First-principles data

When Pnma palladium monosilicide (111) deposited on Pm-3m potassium tantalate (110) is calculated with r2SCAN+rVV10, the shortest distance across is 1.67 Å and the interface dipole is 0.906 eV.

When Im-3m tungsten(110) deposited on P3₂21 silica(10-10) is calculated with r2SCAN+rVV10, the shortest distance across is 2.08 Å.

We ran r2SCAN+rVV10 on R-3 Ba₂BiSbO₆(01-12) deposited on C2/m gallium oxide (100) and found that its shortest distance across is 1.89 Å.

When Fm-3m Co₂FeAl(110) deposited on R-3m Ba₃As₂O₈(01-12) is calculated with r2SCAN+rVV10, the shortest distance across is 2.07 Å and the interface dipole is 2.28 eV.

We ran r2SCAN+rVV10 on P21/c MoO2(100) on Fm-3m Na2Te(111) and found that its shortest distance across is 2.18 Å and its interface dipole is 0.849 eV.

We ran r2SCAN+rVV10 on R3m nickel(II) sulfide (11-20) deposited on Fm-3m barium fluoride (111) and found that its shortest distance across is 2.01 Å.

We ran r2SCAN+rVV10 on P6₃/mmc trititanium aluminide (0001) deposited on F-43m boron arsenide (111)B, coincidence cell 2 and found that its shortest distance across is 2.05 Å and its interface dipole is -0.417 eV.

When Pnma strontium hafnate (010) deposited on Fd-3m zinc aluminate (100), coincidence cell 2 is calculated with r2SCAN+rVV10, the shortest distance across is 1.80 Å and the interface dipole is -0.986 eV.